Computed values

Within PBEsol ΔSCF on r2SCAN+rVV10 geometries, a surface W atom (bonded to 10 W, and to O of the adsorbate; 0.1 Å above the adsorbate-free surface's top heavy atom) beside reacted AlMe2(OiPr) (split into C4H10AlO (on W) and CH3 (on W)) on bare W(110) (coverage 0.88 per nm²) (remark: its lab check passed, but had no case like this; other products may be lower) is found to have a BE(W 4f7/2) relative to the Fermi edge with single-line experimental calibration of 31.51 eV and a XPS chemical shift of W 4f7/2 from the substrate component of 0.12 eV.